First-principles data

- Pb5 S6 Sn1 (C2/m, monoclinic), neutral sulfur on the lead site (S$_{\mathrm{Pb}}$) (site 1 of 3), relative to the pure elements, supercell of 36 atoms: MACE-MPA-0 (machine-learned potential) energy of formation 1.79 eV
- Ni2 S3 Se1, neutral selenium monovacancy (V$_{\mathrm{Se}}$) in a sheet, relative to the pure elements, supercell of 36 atoms: HSE06 energy of formation 0.57 eV